DFT results

When a C substitutional on O complexed with a Ga substitutional on Al in α-Al$_{2}$O$_{3}$ [R$\bar{3}$c, rhombohedral] (charge -1, spin 1/2, about C1 symmetry, nucleus: O with 3 Al at 1.85 to 1.93 Å and 1 Ga at 1.94 Å, 3.01 Å from the atom with the most spin) is calculated with HSE06 hybrid DFT, the smallest-magnitude principal value of the ¹⁷O hyperfine tensor is -6.49 MHz, the oxygen-17 hyperfine interaction tensor eigenvalue with the middle absolute value is -6.57 MHz, the oxygen-17 hyperfine interaction tensor eigenvalue farthest from zero is -14.3 MHz and the core-polarization contribution to the ¹⁷O isotropic hyperfine coupling constant is 1.84 MHz. We ran HSE06 hybrid DFT on an Al substitutional on Hf complexed with a F substitutional on O in ferroelectric orthorhombic HfO$_{2}$ (charge +1, spin 1/2, on the O site with 3 Hf at a mean 2.10 Å, about C1 symmetry, nucleus: O with 3 Hf at 2.01 to 2.21 Å, 2.78 Å from the atom with the most spin) (remark: a lower, rearranged state exists; the electron may be partly the host's own) and found that its smallest-magnitude principal value of the ¹⁷O hyperfine tensor is -0.89 MHz, its oxygen-17 hyperfine interaction tensor eigenvalue with the middle absolute value is -1.01 MHz, its oxygen-17 hyperfine interaction tensor eigenvalue farthest from zero is -17.4 MHz and its core-polarization contribution to the ¹⁷O isotropic hyperfine coupling constant is 4.47 MHz.